DFT results

SnGeSiN4 in Pm by rSCAN => calculated E_gap 1.93 eV